{"compound": "baddeleyite-type hafnia", "system": "substitutional arsenic impurity at the oxygen site, charge +2, spin 1/2, on the O site with 3 Hf at a mean 2.08 Å, about C1 symmetry, nucleus: O with 3 Hf at 2.09 to 2.21 Å and 1 As at 2.25 Å, 2.25 Å from the atom with the most spin", "method": "HSE06", "remark": "this charge is never the stable one", "l = 1 component of the spin population in the atom's PAW sphere [electrons]": 0.043}
{"compound": "cubic C (carbon)", "space_group": "Fd-3m", "system": "oxygen–oxygen complex (O_C–O_C), charge -2, atom: O with 2 C at 1.36 to 1.37 Å, part of the defect", "method": "HSE06 ΔSCF on r²SCAN geometries", "remark": "such values missed their lab check", "O 1s core-level binding energy shift relative to interstitial O in charge state 0 [eV]": -2.13}
{"compound": "Co + Au system (two neutral atoms in free space)", "system": "ΔE = E_pair − ΣE_atom, lowest electronic state identified", "method": "scalar-relativistic r²SCAN", "remark": "not checked against measurements", "interaction energy at a separation of 0.8 Å [eV]": 435.4, "interaction energy at a separation of 0.9 Å [eV]": 260.3}
{"compound": "gaseous Ru(Me-amd)2(CO)", "system": "name: carbonylbis(N,N'-dimethylacetamidinato)ruthenium", "method": "ωB97M-V//ωB97X-D3(BJ)", "N 2p contribution to the orbital from which the electron is removed in vertical ionisation [%]": 57, "Ru 4d contribution to the orbital from which the electron is removed in vertical ionisation [%]": 28, "H 1s contribution to the orbital from which the electron is removed in vertical ionisation [%]": 6, "O 2p contribution to the orbital from which the electron is removed in vertical ionisation [%]": 4, "r.m.s. radius of the orbital that loses an electron on vertical ionisation [Å]": 2.2}
{"compound": "one He atom on free-standing monolayer 1H-WSe2 with two Se vacancies, one in each face and as close as they can be", "system": "in its physisorption well", "method": "r²SCAN+rVV10", "total spin magnetic moment [μB]": 0.00}
{"compound": "amorphous SiO2 bearing 4.1 OH groups per square nanometer", "system": "Ta atom (bonded to 5 Cl, and to O of the surface) of intact adsorbed TaCl5, 0.69 nm⁻² coverage", "method": "HSE06 ΔSCF on r²SCAN+rVV10 geometries", "remark": "not checked against measurements; one small patch, and a learned potential made the glass; the surface is metastable, as it has a lower form; less sure for a transition metal in a compound", "ΔEB(Ta 4f7/2) relative to Ta bound to 5 Cl in TaCl5(g) [eV]": -0.93}
{"compound": "orthorhombic TiSi (titanium monosilicide)", "space_group": "Pnma", "system": "(011)-oriented surface, outer planes as cut: Si2/Si2/Ti2/Ti2 at depths of 0.0/0.6/1.4/2.1 Å, axes: 6.5 × 3.6 × 5.0 Å", "method": "RPBE//rev-vdW-DF2", "remark": "not checked against measurements", "E_surf (at mid-range chemical potentials) [J/m^2]": 1.93}
{"compound": "clean W(110)", "system": "benzenethiol adsorbed, surface cell area 1.13 nm²", "method": "r²SCAN+rVV10", "shortest S–W distance between the molecule and the surface (S in the molecule, W in the surface) [Å]": 2.41, "shortest C–W distance between the molecule and the surface (C in the molecule, W in the surface) [Å]": 2.18, "maximum C-C bond elongation in the molecule upon adsorption [%]": 6, "Bader charge of the adsorbate [e]": -1.49}
{"compound": "180° domain wall on the (10-10) plane in wurtzite MgSe", "system": "IDB* model of the zigzag inversion domain boundary, ε11 = ε22 = +3% (3 = polar axis)", "method": "r²SCAN+rVV10", "remark": "not checked against measurements", "DW energy [mJ/m²]": 61, "activation energy per unit area for moving the entire domain wall one step [mJ/m²]": 123.0, "electric field that suppresses the barrier to collective motion of the entire domain wall at 0 K [MV/cm]": 15, "ΔP across the domain wall [μC/cm²]": 89.6}
{"compound": "gas-phase reaction Rh(MeCp)(chd) → Rh(cyclo[CH2CHCHCHCHCH]) + MeCpH", "system": "MeCpH: 1-methylcyclopentadiene, chd: 1,3-cyclohexadiene", "method": "PBE0-D3(BJ)", "abs(ν_imag) at the TS [1/cm]": 1507, "dTS(C-H), breaking bond [Å]": 1.376, "dTS(Rh-C), breaking bond [Å]": 2.825, "length of the forming C-H bond in the transition state [Å]": 1.40}
{"compound": "dissociative attachment of a free electron to HCOF (gas phase, products HCO⁻ and F)", "method": "PBE0-D3(BJ)//ωB97X-D3(BJ)", "remark": "not checked against measurements", "Eth (thermochemical, 0 K) [eV]": 4.88}
{"compound": "amorphous InGaZnO4 quenched at 270 K/ps", "system": "O atom (bonded to 1 In, 1 Ga and 2 Zn at 1.84 to 2.18 Å), quenched, defect-free, sample ID 4", "method": "HSE06 on r²SCAN geometries", "remark": "such values missed their lab check; a learned potential made the glass; the sign means little, as η is near 1", "¹⁷O C_Q [MHz]": 2.68}